First-principles data

## orthorhombic Mg2GaPN4 (Pmn2_1, No. 31)
r²SCAN results
r2SCAN-BTE phonon thermal conductivity at 300 K, maximised over all directions: 50.52 W m-1 K-1